Calculations on monolayer WS2 on monolayer MoS2 in the antiparallel AbA CbC configuration (sites lettered from the bottom, anions in capitals, strained to a common lattice, in an applied vertical field D/ε0, positive upward, atoms held fixed, steps are vacuum above minus below, without the applied field's own drop) with rev-vdW-DF2 (remark: not checked against measurements) yield an electrostatic potential jump at a displacement field of -2 V/nm of -2046.9 mV, an electrostatic potential jump at a displacement field of -1 V/nm of -1006.3 mV, an electrostatic potential jump at a displacement field of -0.4 V/nm of -382.0 mV, an electrostatic potential jump at a displacement field of 0 V/nm of 34.3 mV, an electrostatic potential jump at a displacement field of 0.4 V/nm of 450.5 mV and an electrostatic potential jump at a displacement field of 1 V/nm of 1075.0 mV.